Task: estimate the r²SCAN result for Sr$_{2}$Pd$_{2}$ZnGa (Ibam).
Answer: ⟨V$_{Bader}$⟩(Sr) 21.8 Å3, ⟨V$_{Bader}$⟩(Pd) 32.8 Å3, ⟨V$_{Bader}$⟩(Zn) 16.8 Å3 and ⟨V$_{Bader}$⟩(Ga) 17.3 Å3

Task: estimate the HSE result for ZrSn(PO$_{4}$)$_{2}$ (C2/m).
Answer: computed bandgap 4.94 eV

Task: estimate the r2SCAN+U result for Ba$_{4}$CePu$_{3}$O$_{12}$ (Cm).
Answer: atomic volume 17.1 Å³ per atom

Task: estimate the r2SCAN+U result for Li4Cr3Ti3Sn2O16 (Cm).
Answer: distance to the convex hull 21 meV atom⁻¹, ρ 4.68 g/cm3 and DFT+SOC formation energy -2.575 eV/atom

Task: estimate the r2SCAN+rVV10 result for ThP2S6 (P42/m).
Answer: linear pressure coefficient of E$_{g}$ 36.1 meV/GPa, computed dE_g/d ln V -0.75 eV, computed direct band gap deformation potential ∂E$_{g}$,dir/∂ln V -1.45 eV and bulk modulus (K) 20.9 GPa

Q: What does HSE give for ordered TiTe$_{1.5}$Se$_{0.5}$ (Pm)?
A: The computed bandgap is 0.00 eV.

Q: What does r²SCAN give for TmMn4Al8 (I4/mmm)?
A: The stiffness coefficient c$_{11}$ is 243 GPa, the stiffness coefficient c$_{12}$ is 29.5 GPa, the stiffness coefficient c$_{13}$ is 33.5 GPa, the stiffness coefficient c$_{33}$ is 204 GPa, the stiffness coefficient c$_{44}$ is 77.3 GPa and the stiffness coefficient c$_{66}$ is 75.2 GPa.

Q: What does r2SCAN+rVV10 give for BeN$_{6}$O$_{14}$ (Fdd2)?
A: The computed E$_{g}$ (direct) is 1.77 eV.

Task: estimate the r2SCAN+rVV10 result for BSeS (P-1).
Answer: stiffness coefficient c$_{45}$ 1.5 GPa, stiffness coefficient c$_{46}$ -1.7 GPa and stiffness coefficient c$_{56}$ -2.4 GPa

Task: estimate the r2SCAN+U result for MnPaO$_{3}$ (R-3c).
Answer: Mn magnetic moment 3.98 μ_B, Pa magnetic moment -0.72 μ_B and O magnetic moment 0.07 μ_B

Q: What does r2SCAN+U give for Mn$_{3}$O$_{5}$F (P-1)?
A: The first-neighbor distance r(Mn–O) is 1.84 angstrom and the first-neighbor distance r(Mn–F) is 2.00 angstrom.

Task: estimate the r²SCAN result for RhPd$_{5}$In$_{2}$ (Pbam).
Answer: density of electronic states at ε$_{F}$ 0.91 per eV per atom